At the BLYP level, monoclinic W10O29 (P2/m) shows a net spin moment of 0.0 μ_B/atom.